Formula & Space group & System & Method & Surface energy [J/m²] \\
\hline
(100)-oriented AgCu surface & P4/nmm, no. 129 & 5.7 Å thick & PET-MAD-S 1.6 (machine-learned potential) & 1.3 \\
(10-11)-oriented hexagonal Ti3Sn surface & - & 3.4 Å thick & PBEsol & 2.0 \\
MgInSnBi & P4mm & (110) surface, 7.3 Å film & r2SCAN & 0.4 \\
(010)-oriented Sc3FeC4 surface & Immm, no. 71 & 4.3 Å thick & r2SCAN & 2.4 \\